According to HSE06+D3(BJ), Hf$_{3}$S$_{4}$Te$_{2}$ (C2/m, No. 12) (biaxial ε$_{∥}$ = +2%, (100) plane) has a mean atomic volume of 25 A^3/atom. According to r²SCAN, NaPrSe$_{2}$ (R-3m, No. 166) has a mean atomic volume of 28 A^3/atom. According to r²SCAN, ZrNiZnAl (P-6m2, No. 187) has a mean atomic volume of 15 A^3/atom. At the r²SCAN level, Zn$_{3}$Zr$_{2}$TiN$_{6}$ (C2/m, No. 12) shows a mean atomic volume of 11 A^3/atom.